Computed values

* Ti5Si3 (P6_3/mcm, No. 193), interstitial nitrogen (N_i) diffusion: RPBE on rescaled r²SCAN geometries (remark: not checked against measurements) migration barrier for 3D diffusion without ZPE correction 4.10 eV, activation energy for three-dimensional migration including r2SCAN zero-point energy 4.09 eV